Simulation summary

* Cu2MgO3 (space group Pmmn), neutral Mg vacancy, Mg-rich: DFT-r2SCAN E_form 6.88 eV
* BaNb7O9 (space group P4/mmm), neutral Ba vacancy, Ba-rich: DFT-r2SCAN E_form 4.08 eV
* Ag2MgGaF7 (space group Imma), neutral Ag vacancy, site 4c at 0.25 0.25 0.25, Ag-rich: DFT-r2SCAN E_form 0.97 eV
* Ag2PdCr2S6 (space group C2/m), neutral Ag vacancy, Ag-rich: DFT-r2SCAN E_form 0.84 eV
* TiV₈ (space group #12), Va_Ti× center, at the Ti-rich extreme: DFT-r2SCAN E_form 2.67 eV
* SrSn₂O₃ (space group #54), Va_Sn× center, at the Sn-rich extreme: r2SCAN+rVV10 E_form 3.37 eV
* Ti₄C₃O (space group #65), Va_Ti× center, 4g site at (0.26, 0, 0), under Ti-rich conditions: DFT-r2SCAN E_form 4.86 eV
* BaSn (space group #63), Va_Sn× center, at the Sn-rich extreme: DFT-r2SCAN E_form 1.93 eV
* VSiP (space group #12), Va_P× center, at the P-rich extreme: DFT-r2SCAN E_form 0.76 eV
* alpha-Bi₂Ti₄O₁₁, Va_O× center, 8f (0.18, 0.26, 0.72), under oxygen-rich growth conditions: DFT-r2SCAN E_form 3.76 eV
* Ta3C2 (space group R-3m), neutral Ta vacancy, site 3a at 0 0 0, Ta-rich: DFT-r2SCAN E_form 4.09 eV
* Ba3TiS5 (space group I4/mcm), neutral Ba vacancy, site 8h at 0.16 0.66 0, Ba-rich: r2SCAN+rVV10 E_form 6.61 eV
* SrSnO₃ (space group #74), Va_O× center, 8g site at (0.25, 0.04, 0.25), under O-rich conditions: DFT-r2SCAN (remark: Another defect let the crystal relax to a form that is 3 meV per atom lower, so the crystal is unstable at 0 K, and these numbers are for the undistorted form) E_form 4.65 eV
* BaAu3In3 (space group Pmmn), neutral Ba vacancy, Ba-rich: DFT-r2SCAN E_form 3.46 eV
* Ca₃In₂Si₃O₁₂ garnet, Va_O× center, at the O-rich extreme: DFT-r2SCAN E_form 5.75 eV
* Hf₂ZrC₃ (space group #164), Va_Hf× center, at the Hf-rich extreme: DFT-r2SCAN E_form 8.91 eV
* SrSb₂ (space group #11), Va_Sr× center, at the Sr-rich extreme: r2SCAN+rVV10 E_form 3.12 eV
* Cu₃Mg₂SbO₆ (space group #167), Va_Cu× center, at the Cu-rich extreme: DFT-r2SCAN E_form 1.12 eV
* ordered CoGa₀.₇₅Al₀.₂₅ (space group #123), Va_Ga× center, 1c site (0.5, 0.5, 0), under Ga-rich conditions: DFT-r2SCAN (remark: ends as Co on Ga's site beside a vacancy of Co) E_form 1.19 eV
* Zr₃SiO₈ (space group #121), Va_O× center, 8i, frac. coords. 0.2 0.2 0.42, μ_O at the O-rich limit: DFT-r2SCAN E_form 6.26 eV
* Cr₂NiB₂ (space group #71), Va_Ni× center, at the Ni-rich extreme: DFT-r2SCAN E_form 2.04 eV
* La2RhIn8 (space group P4/mmm), neutral Rh vacancy, Rh-rich: DFT-r2SCAN E_form 2.17 eV
* ε-Cu₃Sn (space group #59), Va_Sn× center, at the Sn-rich extreme: DFT-r2SCAN (remark: ends as Cu on Sn's site beside a vacancy of Cu) E_form 0.84 eV
* BaMgRhIn₃ (space group #51), Va_Rh× center, at the Rh-rich extreme: DFT-r2SCAN E_form 1.59 eV